Compound, Symmetry, System, Method, Remark, Result
monoclinic zirconium(IV) oxide, -, "tantalum–hydrogen complex (Ta_Zr–H_i), charge -1, spin 1/2, about C1 symmetry, nucleus: Zr with 7 O at 2.07 to 2.26 Å, 3.53 Å from the atom with the most spin", DD-PBE0 on HSE06 geometries, not checked against measurements, ⁹¹Zr quadrupole coupling constant CQ -18.9 MHz
"amorphous mixed oxide of indium, gallium and zinc in the atomic proportions 1:2:1", -, "Ga atom (bonded to 4 O at 1.84 to 1.91 Å), defect-free quenched configuration #5", r2SCAN with semicore states, such values missed their lab check; a learned potential made the glass, C_Q (e²qQ/h) of ⁷¹Ga 26.4 MHz
the product complex of the gas-phase protolysis HfF3I + HI → HfF2I2 + HF, -, singlet, r2SCAN-D4//ωB97X-D3(BJ), not checked against measurements, enthalpy relative to the separated reactants at 298 K 6.0 kJ/mol
zirconium disilicide (ZrSi2), #63, "sulfur in an interstitial position, S pushes one Si aside and takes its lattice position, S2 atmosphere at 1 bar, barring compound formation", RPBE on rescaled r2SCAN geometries, not checked against measurements, log10 of the sulfur solubility (atoms per host atom) at 100 °C -42.4; log10 of the sulfur solubility (atoms per host atom) at 400 °C -25.5; log10 of the sulfur solubility (atoms per host atom) at 800 °C -17.6
"amorphous mixed oxide of indium, gallium and zinc in the atomic proportions 2:1:2", -, "O atom (bonded to 2 In and 2 Ga at 1.93 to 2.42 Å), defect-free quenched configuration #7", LAK on r2SCAN geometries, "such values missed their lab check; a learned potential made the glass; the sign means little, as η is near 1", ¹⁷O C_Q 2.13 MHz
"Ru(0001), with a full layer of H in fcc hollows", -, "C atom (in a molecule with no bond to the surface; bonded to H and 2 C; one of 5 alike) of intact adsorbed benzaldehyde, coverage 0.99 per nm²", PBEsol ΔSCF on r2SCAN+rVV10 geometries, "its lab check passed, but had no case like this; a charge-transfer final state, so the main line may lie higher", BE(C 1s) relative to the Fermi edge with single-line experimental calibration 284.06 eV
"rearranged form of fluorinated α-Al2O3(1-102), with terminal F and bridging F, after replacing 1.6 O per nm² by 2 F each", -, "reaction O(surface) + 2 HF(g) → 2 F(surface) + H2O(g), simulation cell with a 1.22 nm² cross-section parallel to the surface", r2SCAN+rVV10, "not checked against measurements; a rebuilt layer, which a real surface needn't reach", "mean energy of reaction for building up this coverage from zero -1.91 eV; avg. reaction energy, initial coverage 0.8 nm⁻², final coverage as stated -1.98 eV"
"In2O3(111) (bixbyite, hydroxylated, bridging OH: 3.4 nm⁻²)", -, "surface In atom (bonded to 5 O, and to O of the adsorbate; 1.3 Å below the adsorbate-free surface's top heavy atom; one of 3 alike) beside the adsorbed product of the step OH* + H2O2 → OOH* + H2O, 0.56 nm⁻² coverage", r2SCAN+rVV10, the product may have lower forms, length of the shortest indium–oxygen bond 2.09 Å; longest In–O bond length 2.30 Å; In–O(ads) bond length 2.29 Å
interstitial oxygen near the interface between amorphous Al2O3 and the underlying amorphous SiO2, -, "2.0 Å from interface 1 inside amorphous Al2O3, coordinated by 1 Al + 1 O in the +1 charge state and by 3 Al in the -2 state, Fermi level at the a-Al2O3 valence-band maximum, isolated O2 molecule as reference", HISS, one site in one model; includes a wider rearrangement of the stack; not converged with the cell's size; its depth differs with its charge; not checked against measurements, "formation energy, charge state -1 2.92 eV; formation energy, charge state -2 4.96 eV"
intermediate in the oxidative addition reaction RhCl(PF3) + SiHCl3 → RhH(SiCl3)Cl(PF3) in the gas phase, -, "S = 1, with both the original and the newly formed bonds", PW6B95-D3(BJ)//ωB97X-D3(BJ), not checked against measurements, enthalpy relative to the separated reactants at 298 K -48.8 kJ/mol
the reaction NiCp(NO)* → Ni(Cp)* + NO* on Si-terminated NiSi2(111) precovered with 7.8 H per nm², -, 1.15 nm² cell, r2SCAN+rVV10//rev-vdW-DF2, "the same calculation in rev-vdW-DF2 missed its lab check on clean surfaces' barriers; the layer rearranges into a higher form than its reference, and a lower one may exist", barrier height from the adsorbed reactant to the transition state 0.62 eV; apparent activation energy relative to the gas-phase reactant -0.06 eV
zinc blende AlN with Li on 4.17% of the cation sites and Si on 8.33% of the cation sites, -, "stress-free, one quasi-random Al42Si4Li2N48 cell", r2SCAN+rVV10, -, crystal volume per cation-sublattice site 20.64 Å^3
In replacing one Si atom near the interface of the Si4O5N2/Si(001) stack after H addition, -, distance from interface 1 into the Si: 3.4 Å, HSE, one site in one model; not checked against measurements, "defect binding energy (positive if binding is favorable) relative to H_i placed 5.5 Å inside the Si, with the Fermi energy at the VBM of Si 1.06 eV; binding energy EB (reference: H interstitial 5.5 Å into the Si, EF = (EC + EV)/2 in Si, positive means bound) 1.17 eV; BE vs. interstitial H at depth 5.5 Å in Si (EF at Si CB edge, positive = bound) 0.58 eV"
β-Si3N4 (10-10) facet taken from the bare state to a loading of 1.5 adsorbed HBr per nm², -, simulation cell with a 1.32 nm² cross-section parallel to the surface, HSE06//r2SCAN+rVV10, "a rebuilt layer, which a real surface needn't reach", "vacuum-level shift ΔE_vac from the unmodified surface, with the slab-interior potential as reference -0.46 eV"
interface-adjacent O interstitial in the HfO2/GaN(0001) heterostructure, -, "3.5 Å into a-HfO2, interface 1 = Ga-face (0001) GaN in contact with HfO2, 3 Hf + 1 O bonding in the 0 charge state, 4 Hf bonding in the -2 charge state", r²SCAN, one site in one model; includes a wider rearrangement of the stack; not converged with the cell's size; the same calculation in HSE06 missed its lab check, (0/-2) charge transition level above the VBM of GaN 0.16 eV
rs-GaN with 16.7 cation% Be and 16.7 cation% Zr, -, "zero stress, one Ga32Be8Zr8N48 special quasirandom structure (SQS)", DFT-LDA, not checked against measurements, lattice parameter a 4.280 Å